Calculated properties

an isolated pair of neutral Na and Mg atoms (lowest electronic state found, head-on collision, by centre-of-mass energy) was studied in scalar-relativistic r2SCAN (remark: not checked against measurements), where its distance of closest approach (at 1000 eV) equals 0.3364 Å and its distance of closest approach (at 3000 eV) equals 0.2037 Å. Within scalar-relativistic MP2, an isolated pair of neutral Cr and Lu atoms (lowest electronic state found, head-on collision, by centre-of-mass energy) (remark: not checked against measurements; far from CCSD(T), as second order isn't enough) is found to have a distance of closest approach (at 30 eV) of 1.247 Å. an isolated neutral F–Rb atom pair (energies in the center-of-mass system, collision at zero impact parameter, lowest state found) was studied in scalar-relativistic r2SCAN (remark: not checked against measurements), where its distance of closest approach (at 1000 eV) equals 0.4398 Å and its distance of closest approach (at 3000 eV) equals 0.2869 Å. Within scalar-relativistic ωB97M-V, an isolated neutral Fe–Xe atom pair (energies in the center-of-mass system, collision at zero impact parameter, lowest state found) (remark: not checked against measurements) is found to have a distance of closest approach (at 1 eV) of 2.449 Å, a distance of closest approach (at 3 eV) of 2.056 Å, a distance of closest approach (at 10 eV) of 1.703 Å, a distance of closest approach (at 30 eV) of 1.415 Å, a distance of closest approach (at 100 eV) of 1.114 Å and a distance of closest approach (at 300 eV) of 0.870 Å. an isolated neutral Ne–Te atom pair (energies in the center-of-mass system, collision at zero impact parameter, lowest state found) was studied in scalar-relativistic Hartree-Fock (remark: not checked against measurements), where its distance of closest approach (at 1000 eV) equals 0.503 Å and its distance of closest approach (at 3000 eV) equals 0.3336 Å. an isolated neutral Si–Pt atom pair (energies in the center-of-mass system, collision at zero impact parameter, lowest state found) was studied in scalar-relativistic CCSD(T) (remark: not checked against measurements), where its distance of closest approach (at 1000 eV) equals 0.574 Å. an isolated neutral Ne–Hg atom pair (energies in the center-of-mass system, collision at zero impact parameter, lowest state found) was studied in scalar-relativistic MP2 (remark: not checked against measurements), where its distance of closest approach (at 1 eV) equals 2.193 Å, its distance of closest approach (at 3 eV) equals 1.883 Å, its distance of closest approach (at 10 eV) equals 1.562 Å, its distance of closest approach (at 30 eV) equals 1.292 Å, its distance of closest approach (at 100 eV) equals 1.006 Å and its distance of closest approach (at 300 eV) equals 0.760 Å. Within scalar-relativistic LDA, an isolated neutral Mo–W atom pair (energies in the center-of-mass system, collision at zero impact parameter, lowest state found) (remark: not checked against measurements) is found to have a distance of closest approach (at 300 eV) of 0.933 Å, a distance of closest approach (at 1000 eV) of 0.708 Å and a distance of closest approach (at 3000 eV) of 0.522 Å.